Calculated properties

the reaction CH3CH2I* → C2H5* + I* on Rh(111) precovered with 1.9 acac per nm², 1.57 nm² cell, acac: acetylacetonate | rev-vdW-DF2 | stretched C-I bond length in the TS geometry (bond breaking) 2.71 Å | imaginary frequency of the transition state (magnitude, rigid slab) 278 1/cm | net charge on the adsorbate at the saddle point (Bader partitioning) 0.09 e | ZPE(TS) − ZPE(reactant state) -0.08 eV